DFT (r2SCAN) gives orthorhombic Sr<sub>2</sub>SnSe<sub>3</sub>F<sub>2</sub> (space group Pnma) a magnetic moment per atom of 0.00 μB/atom.
DFT (r2SCAN) predicts that cubic Mg<sub>27</sub>PoSe<sub>26</sub> (space group Fm-3m) has a magnetic moment per atom of 0.00 μB/atom.
r²SCAN+rVV10 predicts that Mg2Si2As3P (space group C2) has a magnetic moment per atom of 0.00 μB/atom.
DFT (r2SCAN) predicts that cubic Y<sub>3</sub>MgN (space group Pm-3m) has a magnetic moment per atom of 0.00 μB/atom.
DFT (r2SCAN) predicts that hexagonal V<sub>5</sub>Si<sub>3</sub>B (space group P6<sub>3</sub>/mcm) has a magnetic moment per atom of 0.00 μB/atom.
DFT (PBEsol) gives tetragonal TiMoAl<sub>6</sub> (space group P4/mmm) a magnetic moment per atom of 0.00 μB/atom.
DFT (r2SCAN) gives SrLa2O4 (space group Fd-3m) a magnetic moment per atom of 0.00 μB/atom.
DFT (r2SCAN) gives Pd6Au3Pb (space group P21/m) a magnetic moment per atom of 0.00 μB/atom.
DFT (r2SCAN) gives CaGe2O5 (space group Pbam) a magnetic moment per atom of 0.00 μB/atom.
DFT (r2SCAN) predicts that tetragonal Bi2NdNi2 (space group P4/nmm) (remark: 4f moments left out) has a magnetic moment per atom of 0.00 μB/atom.
r²SCAN0 gives cubic Ba<sub>8</sub>LaZr<sub>6</sub>TaO<sub>24</sub> (space group Pm-3m) a magnetic moment per atom of 0.00 μB/atom.
DFT (r2SCAN) predicts that edgarbaileyite (Hg<sub>6</sub>Si<sub>2</sub>O<sub>7</sub>) has a magnetic moment per atom of 0.00 μB/atom.
DFT (PBEsol) predicts that MnP-type chromium phosphide (space group Pnma) has a magnetic moment per atom of 0.00 μB/atom.
r²SCAN+rVV10 gives orthorhombic LaYbS<sub>3</sub> (space group Cmcm) a magnetic moment per atom of 0.00 μB/atom.
r²SCAN+rVV10 predicts that K3BP2 (space group C2/c) has a magnetic moment per atom of 0.00 μB/atom.
optB86b-vdW predicts that PdTeSe (space group P-3m1) has a magnetic moment per atom of 0.00 μB/atom.
r²SCAN+U+rVV10 gives tetragonal Ga<sub>2</sub>MoO<sub>6</sub> (space group P4<sub>2</sub>/mnm) a magnetic moment per atom of 0.00 μB/atom.
r²SCAN+U+rVV10 predicts that YScO3 (space group Pnma) has a magnetic moment per atom of 0.00 μB/atom.
DFT (r2SCAN) gives orthorhombic HfMoGe (space group Pnma) a magnetic moment per atom of 0.00 μB/atom.
r²SCAN+rVV10 predicts that Bi8Te3 (space group R-3m) has a magnetic moment per atom of 0.00 μB/atom.
DFT (r2SCAN) gives orthorhombic CaPtZn (space group Pnma) a magnetic moment per atom of 0.00 μB/atom.
DFT (r2SCAN) gives hexagonal TaNi<sub>6</sub>Al (space group P6<sub>3</sub>/mmc) a magnetic moment per atom of 0.00 μB/atom.
DFT (r2SCAN) predicts that D024 HfPd<sub>3</sub> has a magnetic moment per atom of 0.00 μB/atom.
r²SCAN+U predicts that monoclinic Ag<sub>2</sub>MgMnO<sub>4</sub> (space group P2/m) has a magnetic moment per atom of 0.00 μB/atom.